At the PBEsol level, monoclinic TiV5 (space group C2/m, No. 12) shows a density of states within about 0.2 eV of the Fermi level of 1.730 states/eV per atom.